compound; symmetry; method; result; experimental value
h-BN-type ZnO; P63/mmc; r2SCAN meta-GGA; "volumetric mass density 5.97 g/cm3; ΔE vs. competing phases 59 meV per atom; cohesive energy per atom 3.73 eV per atom"; ZnO (P63mc): density 5.606 g/cm³ (bulk), cohesive energy 728.18 kJ/mol (standard enthalpy of atomisation at 298 K)
FeAlGe; I4mm; r2SCAN meta-GGA; "volumetric mass density 6.57 g/cm3; ΔE vs. competing phases 122 meV per atom; cohesive energy per atom 4.09 eV per atom; density of states at the Fermi level 0.23 per eV per atom"; -
HfGaAl2; I4/mmm; r2SCAN meta-GGA; "volumetric mass density 7.38 g/cm3; ΔE vs. competing phases -9 meV per atom; cohesive energy per atom 4.55 eV per atom; density of states at the Fermi level 0.27 per eV per atom"; -
Zr3Ni; Cmcm; r2SCAN meta-GGA; "volumetric mass density 6.93 g/cm3; ΔE vs. competing phases 5 meV per atom; cohesive energy per atom 5.65 eV per atom; density of states at the Fermi level 1.11 per eV per atom"; -
Bi14Mg3Ni5As2O48; P2; r2SCAN+U; "volumetric mass density 7.94 g/cm3; ΔE vs. competing phases 49 meV per atom"; -
VIn15P16; I-43m; r2SCAN+rVV10; "volumetric mass density 4.68 g/cm3; ΔE vs. competing phases 46 meV per atom; cohesive energy per atom 3.51 eV per atom"; -
BiSc2SbO8; P2/c; r2SCAN+rVV10; "volumetric mass density 6.32 g/cm3; ΔE vs. competing phases 21 meV per atom; cohesive energy per atom 5.46 eV per atom"; -
Cs11KMg2Ge16; P2_1; r2SCAN meta-GGA; "volumetric mass density 3.56 g/cm3; ΔE vs. competing phases 16 meV per atom; cohesive energy per atom 2.76 eV per atom"; -
Zn19Hf11Zr8TaN40; Cm; r2SCAN meta-GGA; "volumetric mass density 8.02 g/cm3; density of states at the Fermi level 0.134 per eV per atom"; -
lanthanum stannate pyrochlore; -; r2SCAN meta-GGA; "volumetric mass density 6.74 g/cm3; ΔE vs. competing phases -120 meV per atom; cohesive energy per atom 5.90 eV per atom"; -
Rb2GeBr4; P2_1/m; r2SCAN meta-GGA; "volumetric mass density 3.63 g/cm3; ΔE vs. competing phases 27 meV per atom; cohesive energy per atom 2.93 eV per atom"; -
Cu2B3N3I2; P321; r2SCAN meta-GGA; "volumetric mass density 4.21 g/cm3; ΔE vs. competing phases 19 meV per atom; cohesive energy per atom 5.22 eV per atom"; -
MgIn10Se8S8; R-3m; r2SCAN+rVV10; "volumetric mass density 5.17 g/cm3; cohesive energy per atom 3.51 eV per atom"; -
Cd4AuAl(BF4)4F12; P-1; r2SCAN+rVV10; volumetric mass density 4.59 g/cm3; -
Ba3BeO4; R-3c; r2SCAN+rVV10; "volumetric mass density 5.82 g/cm3; ΔE vs. competing phases -14 meV per atom; cohesive energy per atom 5.67 eV per atom"; -
Au2Ti6N5; R-3m; r2SCAN meta-GGA; "volumetric mass density 8.49 g/cm3; cohesive energy per atom 6.11 eV per atom; density of states at the Fermi level 0.58 per eV per atom"; -